1. zircon DyVO4: r2SCAN+D4 elastic constant C33 335 GPa, elastic constant C44 50.3 GPa, elastic constant C66 17.8 GPa [measured: C66 = 15 GPa (tetragonal I4_1/amd, 298 K, Brillouin scattering)]
2. BaMnF4 in Cmc21: revPBE spin moment per Mn atom 4.16 Bohr magnetons [measured: ordered moment = 4.8 μB (for Mn, neutron diffraction)]